half-Heusler SnPdZr, +2% biaxial strain parallel to (111), zero out-of-plane strain / HSE06 / theoretical energy gap 0.54 eV
PdTa (space group P4/nmm), -0.8% strain applied along the [100] axis / HSE06 (remark: without LO-TO splitting) / ω_max(Γ) 205 cm^-1
CuBC4N4 (space group P-43m), -0.8% biaxial strain in the (001) plane / r2SCAN (remark: without LO-TO splitting) / ω_max(Γ) 2316 cm^-1
Mg6Te5S (space group Pm) / PBEsol / εs 8.1
ZrWSi2 (space group P21/m), keeping the WTiSi2 lattice / HSE06 / theoretical energy gap 0.00 eV
AgLi2As (space group P63/mmc) / PET-OMat-S (machine-learned potential) / bulk modulus B0 46 GPa
ilmenite-type ZnSiO3 (space group R-3), at 2.5 GPa / BEEF-vdW / theoretical energy gap 3.79 eV
Sn2KCsO3 (space group C2) / RS-DDH / theoretical energy gap 2.73 eV
potassium bismuthide (space group P63/mmc), keeping the K3Sb lattice / HSE06@PBE / theoretical lowest direct band-gap energy E_dir 0.705 eV
Ge11C (space group P3m1) / PBEsol / bulk modulus B0 75 GPa
V2MoC2 (space group R-3m) / PET-OMAD-S (machine-learned potential) (remark: without LO-TO splitting) / ω_max(Γ) 672 cm^-1
SnSiO4 (space group C2221) / PBEsol / electron band mass 0.55 m_0
NiCuSb (space group P4/nmm) / PBEsol / elastic stiffness constant C33 230.1 GPa / elastic stiffness constant C44 39.55 GPa / direction-averaged Drude plasma frequency 5.742 eV / in-plane Drude plasma frequency 5.752 eV / c-axis unscreened plasma energy 5.721 eV / ρ × λ (directional average) 8.841 10⁻¹⁶ Ω m²
Ag2Cu2TiTe4 (space group I-42m), -1.5% biaxial strain in the (001) plane / HSE06 (remark: without LO-TO splitting) / ω_max(Γ) 280 cm^-1
SnAlMn (space group I4mm) / HISS (remark: without LO-TO splitting) / ω_max(Γ) 402 cm^-1
ZnBaGe (space group P63/mmc), biaxially strained by +2.4% in the (0001) plane / LDA (remark: without LO-TO splitting) / ω_max(Γ) 193 cm^-1
AlIn5Sb5As (space group P3m1) / vdW-DF / theoretical energy gap 0.00 eV
SnZrBa2O6 (space group Fm-3m) / PBEsol / cell volume per atom 14.3 Å³/atom
Cu8Pt3Ni (space group P-3m1) / PBEsol (remark: without LO-TO splitting) / ω_max(Γ) 256 cm^-1
Al2Ti3La3C2 (space group Fmmm) / OFR2 / cell volume per atom 20.5 Å³/atom
HgZnMgO3 (space group P2/m), +2% axial strain along [001] at fixed cross-section / PBEsol / total energy per atom referenced to zero strain 5.065 meV per atom / σ (uniaxial, tension positive) 6.761 GPa
BiAsSe3 (space group R3m) / vdW-DF3-opt1 / mh* (harmonic average over directions) 0.301 m_0
Sn6Ga2Mn (space group P-62m) / PBEsol (remark: not the ground state) / lowest optical phonon frequency at Γ (imaginary shown as negative) 41.41 cm^-1
rock-salt yttrium mononitride, +3.6% shear deformation between [001] and [110] / PBEsol / lowest optical phonon frequency at Γ (imaginary shown as negative) 177.5 cm^-1